DFT results

When Al1 Cu1 Ni1 Zr1 (F-43m, #216) (+0.75% biaxial strain in the (001) plane) is calculated with TPSS, the D(E) averaged from about 0.2 eV below to about 0.2 eV above EF is 0.443 states/eV per atom, the Fermi-surface average of vF is 3.694 10⁵ m/s, the E(ε) − E(0) is 0.588 meV per atom and the mean biaxial stress (tension positive) is 1.250 GPa.
When Ba1 Ga1 N1 (P4/nmm, #129) is calculated with r²SCAN, the D(E) averaged from about 0.2 eV below to about 0.2 eV above EF is 0.244 states/eV per atom, the Drude plasma energy ħω_p averaged over directions is 2.390 eV, the in-plane Drude plasma frequency is 2.754 eV, the free-carrier plasma energy in the c direction is 1.400 eV, the directionally averaged resistivity–mean free path product is 42.50 10⁻¹⁶ Ω m² and the in-plane ρ0 × λ (⊥ c) is 35.49 10⁻¹⁶ Ω m².
When Li1 Si1 Sr1 (P63/mmc, #194) is calculated with r2SCAN-L (remark: doubtful), the D(E) averaged from about 0.2 eV below to about 0.2 eV above EF is 1.229 states/eV per atom.
When Mn3 Pt2 (P4/mmm, #123) is calculated with WC (remark: not the ground state; doubtful), the D(E) averaged from about 0.2 eV below to about 0.2 eV above EF is 0.716 states/eV per atom, the spin polarization P close to the Fermi level is 11.33 % and the maximum local spin moment is 3.824 μB.
When Bi4 Hg1 Sn2 Zn1 (I-4, #82) is calculated with vdW-DF3-opt2, the D(E) averaged from about 0.2 eV below to about 0.2 eV above EF is 0.153 states/eV per atom.
We ran LDA on Ag1 Ba1 Ir1 Ni1 (R3m, #160) and found that its D(E) averaged from about 0.2 eV below to about 0.2 eV above EF is 0.728 states/eV per atom and its Fermi-surface average of vF is 2.216 10⁵ m/s.
We ran HSE06 on La1 Ni2 P2 (I4/mmm, #139) (at 5 GPa) and found that its D(E) averaged from about 0.2 eV below to about 0.2 eV above EF is 0.266 states/eV per atom.
When Ag1 O2 Sr1 (P4/mmm, #123) is calculated with r²SCAN, the D(E) averaged from about 0.2 eV below to about 0.2 eV above EF is 0.152 states/eV per atom and the Fermi-surface average of vF is 8.426 10⁵ m/s.
We ran optB88-vdW on Mo5 Zr1 (Cmmm, #65) and found that its D(E) averaged from about 0.2 eV below to about 0.2 eV above EF is 0.516 states/eV per atom.
We ran MVS on Ge1 Mo1 S6 Zr1 (P3m1, #156) and found that its D(E) averaged from about 0.2 eV below to about 0.2 eV above EF is 0.187 states/eV per atom.
We ran optB88-vdW on Ga5 Hf1 Ti2 (I4mm, #107) (on the lattice of Sc2HfGa5) and found that its D(E) averaged from about 0.2 eV below to about 0.2 eV above EF is 0.601 states/eV per atom.
When N2 Sr1 Ti1 (R-3m, #166) is calculated with WC, the D(E) averaged from about 0.2 eV below to about 0.2 eV above EF is 0.059 states/eV per atom.